Computed values

According to PBEsol ΔSCF on r2SCAN geometries, a Ta atom (bonded to 6 N at 2.13 to 2.35 Å; 1.9 Å into the electrode from the electrode's outer plane) in a stack of amorphous SiO₂ layer between (001)-oriented TaN electrodes with an additional 4.0 oxygen atoms per square nanometre (remark: atoms' shifts narrowly missed their lab check; one small model of the interface) has a difference of the Ta 4f binding energy from that of gaseous TaF5 (the solid's counted from the Fermi level, and the gas's from the vacuum level) of -11.61 eV, a core-level Ta 4f binding-energy shift (relative to the mean line inside the electrode) of -0.25 eV, an initial-state part of the Ta 4f shift (relative to the mean line inside the electrode) of -0.31 eV and a final-state (screening) part of the Ta 4f shift (relative to the mean line inside the electrode) of 0.06 eV.
According to LAK ΔSCF on r2SCAN geometries, an O atom (neighbours Ga at 1.78 Å (which has 4 O), Ga at 1.79 Å (4 O); 2.95 Å from the defect) at an O vacancy holding one H (charge -1; as H on metal; the missing O was bonded to 3 Ga; nearest metals Ga at 1.5 Å, Ga at 1.6 Å, Ga at 2.1 Å, Ga at 2.7 Å and Ga at 3.4 Å) in amorphous In-Ga-Zn oxide (In:Ga:Zn = 1:4:1) (remark: not checked against measurements; a learned potential made the glass; metals trap two of the electrons, and in HSE06 such forms are almost never as stable as charge +1; without the cell's charged background, about 0.2 eV higher per unit of positive charge) has a core-level O 1s binding-energy shift (relative to its element's mean in the defect-free film) of -0.70 eV.
At the LAK on r2SCAN geometries level, an O atom (bonded to 2 In and 1 Ga; 3.18 Å from the defect) at an O vacancy (charge +2; the missing O was bonded to 2 In and 1 Ga; nearest metals In at 2.3 Å, In at 2.4 Å, Ga at 2.6 Å, Zn at 3.4 Å and Ga at 3.5 Å) in amorphous In-Ga-Zn oxide (In:Ga:Zn = 3:1:2) (remark: such values missed their lab check; a learned potential made the glass) shows a quadrupole coupling C_Q of ¹⁷O of 4.65 MHz.
At the transition-state theory on ωB97M(2)//PBE0-D3(BJ) level, the gas-phase reaction AlH2(NEtMe) → AlH2(NHMe) + C2H4 (remark: not checked against measurements) shows a log10 of the high-pressure rate constant in s⁻¹ (200 °C) of -21.5, a log10 of the high-pressure rate constant in s⁻¹ (300 °C) of -15.4 and a log10 of the high-pressure rate constant in s⁻¹ (400 °C) of -11.1.
According to scalar-relativistic Hartree-Fock, an isolated pair of neutral Ne and Hf atoms (lowest electronic state found, spin-unrestricted) (remark: unlike r2SCAN's) has a net number of unpaired spins (1.4 Å apart) of 2, a net number of unpaired spins (1.5 Å apart) of 2 and a net number of unpaired spins (1.6 Å apart) of 2.
At the a collision-limit estimate on ωB97M(2)//PBE0-D3(BJ) level, the gas-phase reaction ZnMe(CH2tBu) → ZnMe + CH2tBu (remark: not checked against measurements) shows a log10 of an upper bound on the high-pressure rate constant in s⁻¹ (200 °C) of -14.6, a log10 of an upper bound on the high-pressure rate constant in s⁻¹ (300 °C) of -8.7 and a log10 of an upper bound on the high-pressure rate constant in s⁻¹ (400 °C) of -4.6.
At the r2SCAN+rVV10 level, a 3-atom Ti cluster on bare α-Al2O3(0001) (lowest form found, unreacted with the surface) (remark: this method missed its lab check) shows a binding energy per atom against isolated adatoms (positive if bound) of 0.53 eV, an energy to detach one atom as an isolated adatom of 0.92 eV, an energy per atom relative to the bulk metal of 0.97 eV and a binding energy per atom against free atoms (positive if bound) of 3.90 eV.
At the RPBE level, Mo(110) with Ga in a quarter of its top layer (remark: the added element's arrangement is assumed) shows a work function of 4.31 eV.
According to PBEsol + Boltzmann transport with a constant mean free path, Y3Pd2 (R-3) (r2SCAN structure) (remark: the same calculation in r2SCAN missed its lab check; a lower, magnetic state may exist) has an ordinary weak-field Hall coefficient at 295 K (negative if electron-like) (field along a) of -2.10 ×10⁻¹⁰ m³/C, an ordinary weak-field Hall coefficient at 295 K (negative if electron-like) (field along c) of 1.37 ×10⁻¹⁰ m³/C and an ordinary weak-field Hall coefficient at 295 K (negative if electron-like) (averaged over directions) of -0.944 ×10⁻¹⁰ m³/C.
According to transition-state theory on optB88-vdW//r2SCAN+rVV10 (no better than guessing on published processes), the initial uptake of Mo(C6H6)2 after the inhibitor bis(dimethylamino)dimethylsilane (100 Pa; a full layer wherever it stays) on bare Mo(110) versus amorphous Si3N4 with 4.3 NH2 and 4.3 NH per nm² (precursor at 10 Pa) (remark: r2SCAN+rVV10 missed its lab check on sticking probabilities; first steps on ideal surfaces, not a film's selectivity; one patch of a glass that a learned potential made; the limits are for a further step that takes 1 s or no time; the slab has a lower form; this approach missed its lab check on selectivity; uptake on Mo(110) may be too high; uptake on Si3N4 may be too low) has a lower limit of log10 of the uptake rate on Mo(110) over that on Si3N4 (150 °C) of -2.0, a lower limit of log10 of the uptake rate on Mo(110) over that on Si3N4 (250 °C) of -1.6, a lower limit of log10 of the uptake rate on Mo(110) over that on Si3N4 (350 °C) of -1.3, a upper limit of log10 of the uptake rate on Mo(110) over that on Si3N4 (150 °C) of 0.5, a upper limit of log10 of the uptake rate on Mo(110) over that on Si3N4 (250 °C) of 0.3 and a upper limit of log10 of the uptake rate on Mo(110) over that on Si3N4 (350 °C) of 0.2.
According to DFT (r2SCAN), gold substituting for aluminum in wurtzite AlN (P6₃mc, hexagonal) (in its lowest form at each charge) (remark: not checked against measurements) has a lowest principal value of the elastic dipole (positive if it expands the crystal) (charge -1, Fermi level at the valence band top) of 5.6 eV, a middle principal value of the elastic dipole (positive if it expands the crystal) (charge -1, Fermi level at the valence band top) of 18.3 eV and a highest principal value of the elastic dipole (positive if it expands the crystal) (charge -1, Fermi level at the valence band top) of 18.3 eV.
According to ωB97X-D3(BJ), the reactant complex of the gas-phase protolysis TaF5 + (CH3)3CNH2 → Ta((CH3)3CNH)F4 + HF (singlet) has an entropy at 298 K and 1 bar relative to the separated reactants of -173.4 J/(mol K) and a total Hirshfeld charge on the first reactant's atoms of -0.30 e.
At the HSE06 on r2SCAN geometries level, an O atom (bonded to 1 In and 2 Ga at 1.82 to 2.14 Å) in amorphous phase of In-Ga-Zn-O with 2:3:1 cation stoichiometry (defect-free, quenched sample 2) (remark: such values missed their lab check; a learned potential made the glass) shows a quadrupole coupling C_Q of ¹⁷O of 3.47 MHz.
At the transition-state theory on ωB97M-V//r2SCAN+rVV10 level, H2 adsorbed on amorphous SiO₂ with an OH density of 4.1 per nm², holding the product of O-H* + MoO₂Br₂ → O-MoO₂Br* + HBr (1.45 nm² cell, gas at 10 Pa) (remark: not checked against measurements; one patch of a glass that a learned potential made; the slab has a lower form) shows a log10 of the equilibrium fractional coverage by the intact molecule, ignoring reactions (250 °C) of -7.4.
According to r2SCAN+rVV10 on rescaled r2SCAN geometries, fluorine trapped by the oxygen vacancy in IrO₂ (P4₂/mnm, tetragonal) (F next to 3 Ir and 1 O) (remark: not checked against measurements) has a binding energy of interstitial F to the vacancy (positive if they attract, without zero-point energy) of 5.29 eV and a binding energy of interstitial F to the vacancy (positive if they attract, with zero-point energy from r2SCAN) of 5.30 eV.
According to r2SCAN + T-matrix and Boltzmann transport, P on N's site in wurtzite GaN (P63mc) (neutral, averaged over directions) (remark: this method missed its lab check) has a lattice thermal conductivity at 300 K (1e17 defects/cm³) of 240 W/(m K), a lattice thermal conductivity at 300 K (1e18 defects/cm³) of 239 W/(m K), a lattice thermal conductivity at 300 K (1e19 defects/cm³) of 226 W/(m K), a lattice thermal conductivity at 300 K (1e20 defects/cm³) of 164 W/(m K) and a lattice thermal conductivity at 300 K (1e21 defects/cm³) of 79.9 W/(m K).
According to a mean-field microkinetic model on r2SCAN+rVV10//rev-vdW-DF2 (worse than guessing on published processes), thermally driven atomic layer deposition of RhSi on RhSi(011) (MnP prototype, b < a < c, Si termination) with the [RhCl(CO)₂]2 half-cycle followed by the SiH₃N(CH₃)₂ half-cycle (doses: 10 Pa for 2 s then 100 Pa for 10 s, with 5 s purges) (remark: this model missed its lab check; growth from the precursor alone may be false; the model has no sink for the precursor's carbon, so any that stays limits growth; no sign that the precursor is stable; some by-products' volatility is assumed; saturation is unsure, as dense layers rebuild the surface; a dose's limit may be the assumed depth at some temperatures) has a highest temperature of the ALD window (scanned from 50 to 400 °C) of 400 °C.
According to r2SCAN+rVV10, wurtzite Al0.67Sc0.33N with La on 8.33% of the cation sites ((0001) film at +3% biaxial strain, one quasi-random Al28Sc16La4N48 cell) has an effective coordination number of Al of 4.0, a mean bond length of Al of 1.940 Å, an effective coordination number of Sc of 4.2, a mean bond length of Sc of 2.123 Å, an effective coordination number of La of 4.3 and a mean bond length of La of 2.373 Å.
At the transition-state theory on PBE0-D3(BJ) level, the gas-phase reaction Ti(NEtMe)(OMe)3 → TiH(OMe)3 + MeN=CHMe (remark: not checked against measurements) shows a log10 of the high-pressure rate constant in s⁻¹ (200 °C) of -8.0, a log10 of the high-pressure rate constant in s⁻¹ (300 °C) of -4.3 and a log10 of the high-pressure rate constant in s⁻¹ (400 °C) of -1.7.
According to ωB97M-V//ωB97X-D3(BJ), gaseous TaO2⁺ (cation of: tantalum dioxide) has a ground-state spin multiplicity of 1.
According to PBEsol ΔSCF on HSE06 geometries, an O atom (bonded to 2 Al at 1.74 to 2.12 Å and 1 Hf at 1.99 Å; 0.5 Å into the amorphous Al2O3 from the interface) in a stack of amorphous HfO2 on amorphous Al2O3 (remark: atoms' shifts narrowly missed their lab check; one small model of the interface; the band offset between the layers probably has the wrong sign) has a core-level O 1s binding-energy shift (relative to the mean line inside the amorphous HfO2) of 0.83 eV, an initial-state part of the O 1s shift (relative to the mean line inside the amorphous HfO2) of 0.28 eV and a final-state (screening) part of the O 1s shift (relative to the mean line inside the amorphous HfO2) of 0.55 eV.
According to transition-state theory on optB88-vdW//r2SCAN+rVV10, HfI4 adsorbed on a full inhibitor layer of aniline (bound by aniline → C6H6N* + ½ H2; 2.0 per nm²), less one molecule per cell, on bare tungsten(110) (1.48 nm² cell, gas at 10 Pa) (remark: not checked against measurements; with estimated vibrations) has a log10 of the equilibrium fractional coverage by the intact molecule, ignoring reactions (250 °C) of 0.0.
According to RPBE-D3//r2SCAN+rVV10, Hf(MeCp)2Me(OMe) adsorbed on hydroxylated monoclinic ZrO2(-111), with 4.5 bridging OH per nm² (coverage 0.75 per nm², intact) (remark: not checked against measurements) has an adsorption energy (negative if bound) of -1.38 eV.
According to LAK on r2SCAN geometries, Si3Ge (P-4m2) with Sb on 2.08% of the Si sites (7.5×10²⁰ cm⁻³) (ordered alloy, periodic array of neutral dopants, site beside 2 Si and 2 Ge, at the undoped r2SCAN lattice, site symmetry mm2, no spin-orbit coupling) (remark: not checked against measurements) has a calculated band gap of the undoped host of 0.929 eV.
At the HSE06 ΔSCF level, a Ga atom (bonded to 3 N at 1.87 Å; 2.2 Å from the defect's centre; 1.3 Å into the GaN from the interface at the Ga face (0001) of GaN) at an O vacancy (charge +2; 0.8 Å into the amorphous Al2O3 from the interface at the Ga face (0001) of GaN) in a stack of Al2O3 on GaN(0001) (remark: atoms' shifts narrowly missed their lab check; one small model of the interface; the glass has partly ordered; includes a wider rearrangement of the stack) shows a core-level Ga 2p binding-energy shift (relative to the mean line inside the GaN without the defect) of 1.65 eV.
At the DFT (r2SCAN) level, an O atom (bonded to 2 In and 1 Ga; 3.71 Å from the defect) at an O vacancy (charge 0; the missing O was bonded to 2 In and 2 Zn; nearest metals Zn at 1.7 Å, In at 1.9 Å, In at 2.1 Å, Zn at 2.6 Å and Zn at 3.2 Å) in amorphous InGaZnO₄ cooled from the melt at 270 K/ps (remark: such values missed their lab check; a learned potential made the glass) shows a quadrupole coupling C_Q of ¹⁷O of 5.39 MHz and a field-gradient asymmetry η of 0.42.
According to B2GP-PLYP-D3(BJ)//ωB97X-D3(BJ), the gas-phase dissociative ionization e⁻ + Ir(SiH3)(CO)2 → Ir(CO)2⁺ + SiH3 + 2 e⁻ (remark: not checked against measurements; a ground state's spin is unsure) has a thermochemical threshold energy at 0 K of 11.55 eV.
According to ωB97X-D3(BJ), the entrance-channel complex of the gas-phase MoCl₅ + Si(OH)₂(OSiH₃)₂ → Mo(OSi(OH)(OSiH₃)₂)Cl₄ + HCl reaction (doublet; second reactant: a molecular model of a geminal silanol; surface modeled: silica) has a H-Cl distance (bond that the reaction forms) of 2.81 Å and a H-Cl Mayer bond order (bond that the reaction forms) of 0.00.
At the rev-vdW-DF2//r2SCAN+rVV10 level, the reaction Zn(SCH3)2* + 2 H* (on O) → Zn vacancy holding 2 H + Zn(SCH3)2(g) at a top Zn atom (originally bonded to 3 O) on bare wz-ZnO(101̄0) (1.34 nm² cell) (remark: not checked against measurements; a state may be metastable) shows a desorption energy of the etch product of 3.14 eV.
According to PBEsol on r2SCAN+rVV10 geometries, an MFM capacitor at V = 0 (film: Pca21 Hf₀.₅Zr₀.₅O₂ (001), both electrodes: W (110)) (8 cation planes thick, ordered alloy, bcc W strained to fit the film, abrupt single-domain model, polarization counted from cubic fluorite, with 1/2 O removed for each outermost cation at its top interface) (remark: not checked against measurements; such voltages were far off in lab checks, mostly with the wrong sign) has a built-in voltage (top electron barrier minus bottom, at zero displacement field) of -0.33 V.
According to hybrid DFT (HSE06), a substitutional boron impurity adjacent to the vacancy in diamond cubic Si (Fd3̄m, cubic) (charge 0, spin 1/2, about Cs symmetry, nucleus: Si with 4 Si at 2.34 to 2.38 Å, 5.94 Å from the atom with the most spin, mean of 2 alike) has a net spin on the atom (in its Voronoi cell) of 0.025 electrons, a net s spin on the atom (in its PAW sphere) of 0.002 electrons and a net p spin on the atom (in its PAW sphere) of 0.010 electrons.
According to r2SCAN on HSE06 geometries, aluminum substituting for silicon in hafnon (HfSiO₄) (charge 0, spin 1/2, about Cs symmetry, nucleus: Si with 4 O at 1.62 to 1.63 Å, 3.29 Å from the atom with the most spin) (remark: a lower, rearranged state exists; the isotropic part lacks core polarization) has an isotropic ²⁹Si hyperfine coupling a of 2.97 MHz and an axial ²⁹Si hyperfine coupling b (A∥ = a + 2b) of -0.27 MHz.